DFT results

unimolecular decomposition of HCOOH(g) to HOCH(g) and O(g), parent molecule: formic acid
functional: PBE0-D3(BJ)//ωB97X-D3(BJ)
remark: not checked against measurements
bond dissociation energy at 0 K: 7.65 eV

gas-phase dissociation iPrCpH → iPrCp + H, parent molecule: 1-isopropylcyclopentadiene
functional: r2SCAN-D4//ωB97X-D3(BJ)
remark: not checked against measurements
bond dissociation energy at 0 K: 3.20 eV

gas-phase TaF5(NH3) fragmentation yielding TaF5 and NH3
functional: ωB97M-V//ωB97X-D3(BJ)
remark: not checked against measurements
bond dissociation energy at 0 K: 1.33 eV

gas-phase dissociation NHMe → CH2=NH + H, parent molecule: methylaminyl radical
functional: ωB97M-V//ωB97X-D3(BJ)
remark: not checked against measurements
bond dissociation energy at 0 K: 1.32 eV

gas-phase dissociation Se(OH)(OiPr) → Se(OH) + OiPr
functional: PBE0-D3(BJ)//ωB97X-D3(BJ)
remark: not checked against measurements
bond dissociation energy at 0 K: 2.39 eV

gas-phase Y(OH)3 fragmentation yielding Y(OH)2 and OH
functional: PBE0-D3(BJ)//ωB97X-D3(BJ)
remark: not checked against measurements
bond dissociation energy at 0 K: 5.10 eV

gas-phase FeI(CO)3 fragmentation yielding FeI(CO)2 and CO
functional: B2GP-PLYP-D3(BJ)//ωB97X-D3(BJ)
remark: not checked against measurements; a ground state's spin is unsure
bond dissociation energy at 0 K: 1.52 eV

Si–O bond in gas-phase SiO
functional: CCSD(T)//ωB97X-D3(BJ)
remark: not checked against measurements
bond dissociation energy at 0 K: 8.12 eV

gas-phase dissociation ZnCl(dmae) → Zn(dmae) + Cl, dmae: 2-dimethylaminoethoxo
functional: B2GP-PLYP-D3(BJ)//ωB97X-D3(BJ)
remark: not checked against measurements
bond dissociation energy at 0 K: 4.66 eV

the gas-phase dissociation In(OH)3 → In(OH)2 + OH
functional: r2SCAN-D4//ωB97X-D3(BJ)
remark: not checked against measurements
bond dissociation energy at 0 K: 3.32 eV

gas-phase dissociation In(iPr-fmd)2 → In(iPr-fmd) + iPr-fmd, iPr-fmd: N,N'-diisopropylformamidinato
functional: B2GP-PLYP-D3(BJ)//ωB97X-D3(BJ)
remark: not checked against measurements
bond dissociation energy at 0 K: 1.64 eV

the gas-phase dissociation EtCOMe → CH3C(O)CH2 + CH3, parent molecule: 2-butanone
functional: r2SCAN-D4//ωB97X-D3(BJ)
remark: not checked against measurements
bond dissociation energy at 0 K: 3.20 eV